formula; space group; case; method; atomic volume [Å³/atom]
Cs3Ag2Cl2Br3; I4/mmm; +2% uniaxial strain along [110]; CHGNet 0.3.0 (machine-learned potential); 39.4
C2 Mo1 Si2 Ti3; Pmm2, orthorhombic; -; HSE06; 13.3